Calculated properties

According to r2SCAN+rVV10, HfSr2Si2O8 (R-3m) has a heat of formation of -3.22 eV per atom.
At the r2SCAN+rVV10 level, LaBi2 (Pnnm) shows a heat of formation of -0.89 eV per atom.
According to DFT-r2SCAN, Al5GaV2 (P4/mmm) has a heat of formation of -0.32 eV per atom.
According to r2SCAN+D4, GaHfTe (P4/nmm) has a heat of formation of -0.64 eV per atom.
At the DFT-r2SCAN level, Sn5La4Ge2 (P2/m) shows a heat of formation of -0.79 eV per atom.
At the DFT-r2SCAN level, Co2BeN2 (Pm) (non-spin-polarized) shows a heat of formation of 0.03 eV per atom.
At the r2SCAN+rVV10 level, diarsenic pentaselenide (As2Se5) (Ama2) shows a heat of formation of -0.06 eV per atom.
At the DFT-r2SCAN level, molybdenum hemicarbide (Mo2C) (Pn-3m) shows a heat of formation of 1.03 eV per atom. Experimentally, Mo2C (phase not stated) has a formation enthalpy of -11 kcal/mol (298 K, combustion calorimetry).